Calculated properties

tetragonal Tl2SbBi [P-4m2, No. 115] was studied in DFT (LDA), where its mean atomic volume equals 36.7 A^3/atom. Within DFT-r2SCAN, Nb3SiC [Cmcm] is found to have a mean atomic volume of 14.4 A^3/atom.